* CHCHCH adsorbed on Ni-terminated δ-Ni2Si(100) (axes b < a < c): RPBE//rev-vdW-DF2 (remark: the same calculation in rev-vdW-DF2 missed its lab check) formation energy (against CH4(g) and H2(g)) 4.17 eV
* interstitial F in amorphous Ga-Zn oxide (Ga:Zn = 5:1), at a site where it rests at charge -1 as a fluoride ion, with F bonded to Ga at 1.96 Å, Zn at 2.04 Å, Fermi level at the conduction band minimum, against ½F2: HSE06 (relaxed in HSE06) (remark: a learned potential made the glass; not checked against measurements; one site in one model) formation energy (charge -1) -3.69 eV
* CHC adsorbed on Ru(0001) with a precoverage of 7.9 CO nm⁻², 1.02 nm² surface supercell: optB88-vdW//rev-vdW-DF2 (remark: the same calculation in rev-vdW-DF2 missed its lab check on clean surfaces) formation energy (against CH4(g) and H2(g)) 2.47 eV, change in adsorption energy from the clean surface (positive if weaker) 0.51 eV
* Ti(cyclo[CCHCHCHCH])Cp adsorbed on Si-terminated C54-TiSi2(111): r2SCAN+rVV10//rev-vdW-DF2 (remark: the same calculation in rev-vdW-DF2 missed its lab check) formation energy (against Ti(s), CH4(g) and H2(g)) 10.13 eV
* BO on the mixed aluminum/cobalt-terminated CoAl (110) surface: r2SCAN+rVV10//rev-vdW-DF2 (remark: the same calculation in rev-vdW-DF2 missed its lab check; the slab's lower magnetic state isn't used) formation energy (against BH3(g), H2O(g) and H2(g)) -2.53 eV
* oxygen interstitial (O_i) in amorphous Ga-Zn oxide with Ga:Zn = 2:1, at a site where it rests at charge 0 as a peroxide ion, with O bonded to Ga at 1.92 Å, Zn at 1.96 Å, and O bonded to Ga at 1.87 Å, Fermi level at the conduction band minimum, against ½O2: HSE06 (relaxed in HSE06) (remark: a learned potential made the glass; not checked against measurements, and a related check on crystals missed; one site in one model) formation energy (charge 0) 1.26 eV, formation energy (charge -2) -2.46 eV
* molecular N₂ at an interstitial site in a-In-Ga-O (In:Ga atomic ratio 1:1), site beside a cavity, molecular N₂ when q = 0, metal-bonded through only one N, N–In bond length 2.50 Å, n-type limit with EF at the CBM, vs. N₂ gas: HSE06 (relaxed in HSE06) (remark: a learned potential made the glass; not checked against measurements; without dispersion; one site in one model) formation energy (charge 0) 1.56 eV
* MoN/β-Mo₂N(001) (mixed Mo/N termination): r2SCAN+rVV10//rev-vdW-DF2 (remark: the same calculation in rev-vdW-DF2 missed its lab check) formation energy (against Mo(s), NH3(g) and H2(g)) 1.53 eV
* CH₃NHC on Si-terminated RhSi(011) in the MnP structure, indexed with b < a < c: optB88-vdW//rev-vdW-DF2 (remark: the same calculation in rev-vdW-DF2 missed its lab check) formation energy (against CH4(g), NH3(g) and H2(g)) 2.56 eV
* SiF₂N(CH₃)₂ surface species on a Mo₃Si(110) slab with silicon termination: RPBE//rev-vdW-DF2 (remark: the same calculation in rev-vdW-DF2 missed its lab check) formation energy (against CH4(g), NH3(g), SiH4(g), HF(g) and H2(g)) -0.90 eV
* Si adatom on Mo(110) precovered with 14.3 Si atoms per nm², 1.12 nm² surface supercell: rev-vdW-DF2 (remark: this method missed its lab check on clean surfaces; the surface itself rearranges; the layer rearranges into a higher form than its reference, and a lower one may exist) formation energy (against SiH4(g) and H2(g)) -0.28 eV, change in adsorption energy from the clean surface (positive if weaker) 0.87 eV
* hydrogen interstitial (H_i) in the vicinity of the SiO₂–4H-SiC(11̄00) interface, 1.8 Å into the amorphous SiO2 from interface 1, bonded to 1 O at charge +1, bonded to 1 O at charge -1, Fermi level at the VBM of 4H-SiC, against H2 molecules: HISS (remark: one site in one model; the H stays a proton, with its electrons on the stack's own atoms; not checked against measurements) formation energy (charge 0) 0.54 eV, formation energy (charge -1) 2.61 eV
* atomic Ni adsorbed on Al/Ni-terminated NiAl(110): r2SCAN+rVV10//rev-vdW-DF2 (remark: the same calculation in rev-vdW-DF2 missed its lab check) formation energy (against Ni(s)) 1.20 eV
* substitutional N at the O site in a-InGaZnO with In:Ga:Zn = 2:1:3, mean over sites, EF = E_CBM, vs. ½N₂ and ½O₂: HISS (remark: a learned potential made the glass; not checked against measurements, and a related check on crystals missed; a single hole may be bound too weakly) formation energy (charge 0) 4.82 eV
* interstitial F in amorphous In-Zn oxide (In:Zn = 2:1), at a site where it rests at charge -1 as a fluoride ion, with F bonded to Zn at 2.04 Å, In at 2.21 Å, In at 2.54 Å, Fermi level at the conduction band minimum, against ½F2: DFT-HSE06 (remark: a learned potential made the glass; not checked against measurements; one site in one model) formation energy (charge -1) -2.36 eV
* CH₂C(O)CHCC surface species on a CoSi₂(111) slab with silicon termination: r2SCAN+rVV10//rev-vdW-DF2 (remark: the same calculation in rev-vdW-DF2 missed its lab check) formation energy (against CH4(g), H2O(g) and H2(g)) 7.10 eV